First-principles data

formula  symmetry  case  method  remark  principal ⁵⁷Fe hyperfine value (smallest in size) [MHz]  principal ⁵⁷Fe hyperfine value (middle in size) [MHz]  principal ⁵⁷Fe hyperfine value (largest in size) [MHz]  core-polarization part of the isotropic ⁵⁷Fe hyperfine coupling [MHz]
wurtzite GaN  P63mc  Fe on Ga's site, charge 0, spin 5/2, about C3v symmetry, nucleus: Fe with 4 N at 1.96 to 1.97 Å, part of the defect and with the most spin  hybrid DFT (HSE06)  transition-metal guests' couplings missed their lab check; the orbital term is left out, and may be large  -15.4  -15.5  -15.5  -27.3